DFT results

| crystal | symmetry | theory | formation enthalpy [eV atom⁻¹] |
|---|---|---|---|
| RhCoP | P4/nmm | r²SCAN+rVV10 | -0.62 |
| Cs4SSe | R-3m, No. 166 | r²SCAN | -1.26 |
| In2Sc2Zr | I4/mmm, No. 139 | HSE | -0.15 |
| Zn2GeSiAs4 | I-4, No. 82 | GGA-PBEsol | -0.15 |